Calculated properties

aqueous Si(SiH3)3–Br + F⁻ reaction (Si–Br scission, cluster model of Si after halogen etching), 2 further explicit waters, etchant at 1 mol/L, associative path
functional: LC-ωPBE-D3(BJ)/SMD//B3LYP-D4
remark: this method missed its lab check; the change with temperature is unreliable; rough, as its top isn't a saddle
log10 of the per-bond transition state theory rate in s⁻¹ at 80 °C in 1 M etchant: 6.9

the aqueous cleavage of the Ga-O bond of Ga(OH)2(H2O)-OIn(OH)2(H2O) (a cluster model of an oxide of In, Ga, Zn or Sn, such as IGZO or ITO) by oxalic acid, 3 further explicit waters, etchant at 1 mol/L, a path on which the metal first binds the new group
functional: PBE0-D3(BJ)/SMD//B3LYP-D4
remark: this method missed its lab check; the change with temperature is unreliable; the metal has fewer neighbors than in many solids, so may react far more easily than its film; the metal may hold too few waters; ωB97M-V's barriers on metals are below measured ones; forms with a further bridge, which can be much lower, were left out
log10 of the per-bond transition state theory rate in s⁻¹ at 80 °C in 1 M etchant: 5.4